DFT results

Within DFT (r2SCAN), Ba$_{2}$Sn [No. 225] is found to have a ρ of 4.37 g/cc, an energy above the lowest-energy combination of other phases of 44 meV per atom and a crystal binding energy relative to isolated atoms of 3.17 eV per atom.
WGa$_{9}$ [No. 8] was studied in DFT (r2SCAN), where its ρ equals 6.93 g/cc, its energy above the lowest-energy combination of other phases equals 73 meV per atom, its crystal binding energy relative to isolated atoms equals 3.32 eV per atom and its N(E$_{F}$) equals 0.17 per eV per atom.
Within DFT (r2SCAN), TaSn [Pnma] is found to have a ρ of 11.64 g/cc, an energy above the lowest-energy combination of other phases of 246 meV per atom, a crystal binding energy relative to isolated atoms of 5.42 eV per atom and a N(E$_{F}$) of 0.50 per eV per atom.
Within r2SCAN+rVV10, InAlSn$_{3}$N$_{4}$ [No. 6] is found to have a ρ of 5.12 g/cc, an energy above the lowest-energy combination of other phases of 86 meV per atom, a crystal binding energy relative to isolated atoms of 4.33 eV per atom and a N(E$_{F}$) of 0.18 per eV per atom.